Q: What does HSE06 give for the yttrium vanadium nitride YVN2 (R-3m)?
A: The average volume per atom is 11.0 A^3/atom.